Si₃H₈(ads) → SiH₃SiH₂(ads) + SiH₃(ads) on TaSi₂(10-12) with Si termination by RPBE//rev-vdW-DF2 (remark: the barrier may be too low, as DFT didn't follow the whole path; it probably has a faster way to split; an earlier saddle may be higher) => reaction barrier measured from the adsorbed reactant 0.21 eV, apparent activation barrier, referenced to the gas-phase reactant 0.13 eV
antiparallel SnS₂ homobilayer switching from AbC AcB to AbC BaC stacking by interlayer sliding, anion sites in capitals, lowest plane first, at a biaxial strain of +4% by rev-vdW-DF2 (remark: the same calculation in r2SCAN+rVV10 missed its lab check; sensitive to the choice of valence shells) => FK-model width of a shear domain boundary 2.73 nm
Mo (110) surface, no adsorbates, etch step HCl(g) → Cl (on 3 Mo) + H (on 3 Mo) (HCl breaking its H-Cl bond), 1.12 nm² slab cell by r2SCAN+rVV10 (remark: not checked against measurements; no saddle was found) => activation barrier relative to the initial state 0.00 eV
the aqueous cleavage of the Ge-O bond of Ge(OH)3-OGe(OH)3 (a cluster model of GeO2) by NH3, 3 further explicit waters, etchant at 1 mol/L, associative path by LC-ωPBE-D3(BJ)/SMD//B3LYP-D4 (remark: this method missed its lab check) => G_rel of the 3rd intermediate (adduct, T = 25 °C, zero at isolated reactants) 40.6 kJ mol⁻¹, free energy of the Ge–O bond-breaking transition state TS4 relative to the isolated reactants at 25 °C 42.4 kJ mol⁻¹, G(product complex) − G(separated reactants) at 25 °C 12.1 kJ mol⁻¹
amorphous phase of In-Ga-Zn-O with 3:1:1 cation stoichiometry, O atom (bonded to 2 In and 2 Ga; 3.79 Å from the defect) at interstitial H (charge -1; as a hydroxyl; nearest metals Zn at 2.3 Å, Zn at 2.4 Å, Ga at 2.5 Å, Ga at 2.6 Å and In at 2.6 Å) by r2SCAN (remark: not checked against measurements; a learned potential made the glass; it may ionize in a larger cell; metals trap two of the electrons, and in HSE06 such forms are almost never as stable as charge +1; without the cell's charged background, about 0.2 eV higher per unit of positive charge; with the core hole its sign may differ) => initial-state contribution to the O 1s binding energy shift from the average over O atoms in the defect-free film 0.82 eV, O 1s BE shift (initial state only, same atom, defective minus pristine) -0.01 eV
additional N atom in a-MoN, avg. over cells, w/o ZPE by PBEsol on rescaled r2SCAN geometries (remark: not checked against measurements; the glass itself settled at a saddle, which makes this unsure; a most stable site has a host atom moved to another place, and a lower one may have been missed; one hop may have a higher saddle; the chain of hops may not join up in DFT; leaves out a cell with no converged saddle; exchange with the host's own atoms wasn't searched, and may be easier; for H in metallic glasses such barriers are mostly above the measured ones; a learned potential made the glass) => diffusion activation energy ED 2.64 eV
0.25 ML O(hcp)/Ru(0001)-(2×2), C atom (in C8H13Pt; bonded to 3 H and Pt; one of 2 alike) of the adsorbed product of the step Pt(MeCp)Me3 → Pt(MeCp)Me2* + Me*, at a coverage of 0.99/nm² by PBEsol ΔSCF on r2SCAN+rVV10 geometries (remark: not checked against measurements; the product may have lower forms) => C 1s XPS chemical shift vs. C bonded to 3 H and Pt in gas-phase (MeCp)PtMe3 (adsorbate-free surface work function added) -0.42 eV
gas-phase reaction SbMe2(NHtBu) → SbMe2 + NHtBu by r2SCAN-D4//PBE0-D3(BJ) (remark: not checked against measurements) => BDE_298 228.8 kJ mol⁻¹
wurtzite gallium nitride in P6₃mc, #186, interstitial iron atom, charge +3, spin 5/2, about C3v symmetry, nucleus: Ga with 4 N at 1.93 to 2.02 Å, 4.21 Å from the atom with the most spin, mean of 3 alike by HSE06 => nuclear quadrupole coupling constant (NQCC) of gallium-69 23.2 MHz, asymmetry parameter η 0.13, local spin population from Voronoi analysis 0.005 electrons, spin-up minus spin-down p occupation in the atom's PAW sphere 0.004 electrons, d-orbital spin population in the atom's PAW sphere 0.001 electrons
oxygen vacancy with incorporated nitrogen near the interface between amorphous HfO₂ and the amorphous In₃GaZn₂O₈ beneath it, d_int = 0.1 Å (in a-HfO₂, from interface #1) by HISS (remark: one site in one model; a metastable level in HSE06; the same calculation in HSE06 missed its lab check) => (+2/+1) charge transition level above the VBM of amorphous In₃GaZn₂O₈ 1.60 eV, (+1/0) charge transition level above the VBM of amorphous In₃GaZn₂O₈ 2.47 eV, (0/-1) charge transition level above the VBM of amorphous In₃GaZn₂O₈ 2.19 eV
[001]-axis Σ17 (530) STGB in Si (A4, diamond structure) by HSE06 (remark: not checked against measurements) => work of separation into two free surfaces 2.66 J/m^2
cyclo[C(CH2)CHCHCHCH] adsorbed on Si-terminated HfSi(210) (axes b < c < a) by rev-vdW-DF2 (remark: this method missed its lab check) => adsorption energy, with more negative values meaning stronger binding -2.49 eV, formation energy referenced to gas-phase CH₄ and H₂ 5.35 eV